Calculated properties

When In3ScAl2N6 [P31m, No. 157] is calculated with GW (G0W0@PBE), the calculated band gap is 1.92 eV.

We ran DFT (LDA) on dipotassium hexafluorostannate (K2SnF6) [Fm-3m, No. 225] and found that its calculated band gap is 5.55 eV.

We ran HSE06@PBE on InAlSe3 [R-3, No. 148] and found that its calculated band gap is 0.85 eV.

When ilmenite sodium metabismuthate [R-3, No. 148] is calculated with PBE+D3, the calculated band gap is 0.94 eV. In experiments on it, the band gap is 2.53 eV.